DFT results

GaN (Fm-3c) by r²SCAN -> ΔEf -0.35 eV/atom; vs experiment: GaN (P63mc): formation enthalpy = -37.7 kcal/mol (N2 equilibrium pressure)